First-principles data

When MoZnO4 (P-1) is measured, the density is 4.34 g/cm³. Within rev-vdW-DF2, monoclinic MoZnO4 in P2/c is found to have a density ρ of 5.65 g/cm³ and a decomposition energy ΔEd (compound minus competing phases) of -38 meV per atom.
Cs2NaNbSe4 in Fddd was studied in r2SCAN+rVV10, where its density ρ equals 3.88 g/cm³, its decomposition energy ΔEd (compound minus competing phases) equals 29 meV per atom and its cohesion energy equals 3.82 eV per atom.
Experimentally, Fe3Si (Fm-3m) has a density of 7.24 g/cm³ (X-ray). tetragonal Fe3Si in I-42m was studied in r2SCAN, where its density ρ equals 6.91 g/cm³, its decomposition energy ΔEd (compound minus competing phases) equals 71 meV per atom, its cohesion energy equals 4.81 eV per atom and its DOS at the Fermi level equals 0.57 per eV per atom.
monoclinic SnZnSbAs in Cc was studied in r2SCAN+rVV10, where its density ρ equals 5.67 g/cm³, its decomposition energy ΔEd (compound minus competing phases) equals 12 meV per atom and its cohesion energy equals 2.91 eV per atom.
Experiment gives Mn5C2 (C2/c) a density of 7.36 g/cm³ (X-ray). Within r2SCAN, Mn5C2 in C2/c (no spin) is found to have a density ρ of 8.07 g/cm³, a cohesion energy of 4.23 eV per atom and a DOS at the Fermi level of 0.981 per eV per atom.
In the lab, SnZrF6 (phase not stated) shows a density of 4.21 g/cm³ (298 K). monoclinic SnZrF6 in P2/c was studied in r2SCAN+rVV10, where its density ρ equals 5.01 g/cm³, its decomposition energy ΔEd (compound minus competing phases) equals -3 meV per atom and its cohesion energy equals 5.32 eV per atom.
tetragonal Pt3CeSi in P4mm was studied in r2SCAN, where its density ρ equals 13.64 g/cm³, its decomposition energy ΔEd (compound minus competing phases) equals -59 meV per atom, its cohesion energy equals 6.29 eV per atom and its DOS at the Fermi level equals 0.83 per eV per atom.
ZnAlAsSe in Cc was studied in r2SCAN+rVV10, where its density ρ equals 4.52 g/cm³, its decomposition energy ΔEd (compound minus competing phases) equals 31 meV per atom and its cohesion energy equals 3.48 eV per atom.
As measured, CoWB (Pnma) has a density of 13.69 g/cm³. orthorhombic CoWB in Pnma was studied in r2SCAN, where its density ρ equals 13.94 g/cm³, its decomposition energy ΔEd (compound minus competing phases) equals -18 meV per atom, its cohesion energy equals 6.65 eV per atom and its DOS at the Fermi level equals 0.20 per eV per atom.
In the lab, ScAs (Fm-3m) shows a cohesive energy of 227 kcal/mol (six-coordinate structure). rock-salt ScAs in Fm-3m was studied in r2SCAN, where its density ρ equals 4.85 g/cm³, its decomposition energy ΔEd (compound minus competing phases) equals -408 meV per atom, its cohesion energy equals 5.03 eV per atom and its DOS at the Fermi level equals 0.11 per eV per atom.
Within r2SCAN+rVV10, triclinic WTe3O12 in P-1 is found to have a density ρ of 6.84 g/cm³, a decomposition energy ΔEd (compound minus competing phases) of 9 meV per atom and a cohesion energy of 4.45 eV per atom.
orthorhombic Ta2SrN4 in Cmcm was studied in r2SCAN, where its density ρ equals 9.57 g/cm³, its decomposition energy ΔEd (compound minus competing phases) equals 3 meV per atom and its cohesion energy equals 6.57 eV per atom.
orthorhombic VCrMgO4 in Imma was studied in r2SCAN+U, where its density ρ equals 4.31 g/cm³ and its decomposition energy ΔEd (compound minus competing phases) equals 5 meV per atom.
Within r2SCAN, orthorhombic ordered MgGe0.5Si0.5N2 in Pmn21 is found to have a density ρ of 3.83 g/cm³, a decomposition energy ΔEd (compound minus competing phases) of 54 meV per atom and a cohesion energy of 4.88 eV per atom.
orthorhombic Cu6Zr5 in Cmmm was studied in r2SCAN, where its density ρ equals 7.50 g/cm³, its decomposition energy ΔEd (compound minus competing phases) equals 53 meV per atom, its cohesion energy equals 4.83 eV per atom and its DOS at the Fermi level equals 0.81 per eV per atom.
Within r2SCAN, Ti3Co5 in Im-3m is found to have a density ρ of 7.22 g/cm³, a decomposition energy ΔEd (compound minus competing phases) of 64 meV per atom, a cohesion energy of 4.95 eV per atom and a DOS at the Fermi level of 0.65 per eV per atom.